Calculated properties

Crystal	Space group	Functional	min. optical phonon freq. at Γ (imag. as negative) [cm-1]
rhombohedral In$_2$GaAlSb$_4$	R3m	DFT-LDA	30.03
cubic Cd$_2$YNbO$_6$	Fm$\bar{3}$m	DFT-LDA	-328.5